DFT results

HSE run on wurtzite AlN (P63mc), Ir on Al's site, net spin 1 μB at charge -3 and 0 μB at charge -4 (remark: an unsure charge correction; such energies were too low in their lab check) finished: vertical photoionization energy for electron emission from charge state -4 = 0.86 eV, vertical luminescence energy for valence-band hole capture, initial defect charge -4 = 4.73 eV
r²SCAN run on baddeleyite (ZrO2), carbon substitutional on oxygen (C_O), 3-fold Zr-coordinated O site, mean distance 2.09 Å, total magnetic moment 0 μB for q = +6 and 1 μB for q = +5 (remark: it has rearranged away from the named sites; one charge is never the lowest (negative U); an unsure charge correction; such energies were too low in their lab check) finished: vertical photoionization energy for electron emission from charge state +5 = 3.96 eV